Computed values

Task: estimate the r2SCAN+rVV10 result for amorphous Pb29Zn17La10Te44 oxide (remark: a learned potential made the glass).
Answer: specific mass 6.43 g/cm3

Q: What does r2SCAN give for a-Fe0.57B0.2W0.13Co0.1 (remark: a learned potential made the glass)?
A: The specific mass is 9.59 g/cm3.

Q: What does r2SCAN+rVV10 give for amorphous Ge32Sb26Te28Se14 (remark: a learned potential made the glass)?
A: The specific mass is 5.54 g/cm3.

Q: What does r2SCAN give for a-Fe0.6B0.2P0.12Co0.08 (remark: a learned potential made the glass)?
A: The specific mass is 7.05 g/cm3.